PtCuSe4 (P2/m) was studied in r2SCAN meta-GGA, where its Bader volume averaged over Cu sites equals 13.4 Å³, its Bader volume averaged over Pt sites equals 17.8 Å³ and its Bader volume averaged over Se sites equals 23.4 Å³.
Zr8Sb (I4/mmm) was studied in r2SCAN meta-GGA, where its Bader volume averaged over Zr sites equals 21.8 Å³ and its Bader volume averaged over Sb sites equals 31.0 Å³.
Zr4CoS8 (C2/m) was studied in r2SCAN meta-GGA, where its Bader volume averaged over Co sites equals 11.4 Å³, its Bader volume averaged over Zr sites equals 12.5 Å³ and its Bader volume averaged over S sites equals 25.6 Å³.
Cd2Rb3F7 (I4/mmm) was studied in r2SCAN meta-GGA, where its Bader volume averaged over Rb sites equals 26.1 Å³, its Bader volume averaged over Cd sites equals 13.6 Å³ and its Bader volume averaged over F sites equals 16.1 Å³.
V2Eu2SrO8 (R-3m) was studied in r2SCAN meta-GGA, where its Bader volume averaged over Sr sites equals 16.9 Å³, its Bader volume averaged over Eu sites equals 16.9 Å³, its Bader volume averaged over V sites equals 7.3 Å³ and its Bader volume averaged over O sites equals 14.1 Å³.
Within r2SCAN meta-GGA, Sc3Ir2Ga (P4/mmm) is found to have a Bader volume averaged over Sc sites of 10.2 Å³, a Bader volume averaged over Ir sites of 25.0 Å³ and a Bader volume averaged over Ga sites of 22.9 Å³.
Within r2SCAN meta-GGA, Rh7Hf4Ge6 (Im-3m) is found to have a Bader volume averaged over Hf sites of 13.2 Å³, a Bader volume averaged over Rh sites of 17.2 Å³ and a Bader volume averaged over Ge sites of 15.7 Å³.
Within r2SCAN+rVV10, C8H4N8Tl2 (C2/c) is found to have a Bader volume averaged over Tl sites of 28.5 Å³, a Bader volume averaged over C sites of 9.8 Å³, a Bader volume averaged over N sites of 12.9 Å³ and a Bader volume averaged over H sites of 6.4 Å³.
Ni2TaTi3 (P4/mmm) was studied in r2SCAN meta-GGA, where its Bader volume averaged over Ti sites equals 10.7 Å³, its Bader volume averaged over Ta sites equals 22.9 Å³ and its Bader volume averaged over Ni sites equals 16.9 Å³.
Within r2SCAN meta-GGA, Cu5Sb (Cmmm) is found to have a Bader volume averaged over Cu sites of 12.2 Å³ and a Bader volume averaged over Sb sites of 19.2 Å³.
Within r2SCAN meta-GGA, PtRh2MgB (P4/mmm) is found to have a Bader volume averaged over Mg sites of 5.6 Å³, a Bader volume averaged over Rh sites of 18.2 Å³, a Bader volume averaged over Pt sites of 21.1 Å³ and a Bader volume averaged over B sites of 5.6 Å³.
Pd4Ca5 (Pnma) was studied in r2SCAN meta-GGA, where its Bader volume averaged over Ca sites equals 15.0 Å³ and its Bader volume averaged over Pd sites equals 35.8 Å³.
Ga3Zn3Ta (R-3m) was studied in r2SCAN meta-GGA, where its Bader volume averaged over Ta sites equals 15.9 Å³, its Bader volume averaged over Zn sites equals 16.1 Å³ and its Bader volume averaged over Ga sites equals 17.4 Å³.
ZnSiO3 ilmenite was studied in r2SCAN meta-GGA, where its Bader volume averaged over Zn sites equals 8.7 Å³, its Bader volume averaged over Si sites equals 2.5 Å³ and its Bader volume averaged over O sites equals 11.2 Å³.
Zn2Au5Ag (Immm) was studied in r2SCAN meta-GGA, where its Bader volume averaged over Ag sites equals 17.2 Å³, its Bader volume averaged over Au sites equals 18.7 Å³ and its Bader volume averaged over Zn sites equals 12.2 Å³.
kawazulite (Bi2Te2Se) was studied in r2SCAN+rVV10, where its Bader volume averaged over Bi sites equals 26.1 Å³, its Bader volume averaged over Te sites equals 41.2 Å³ and its Bader volume averaged over Se sites equals 30.7 Å³.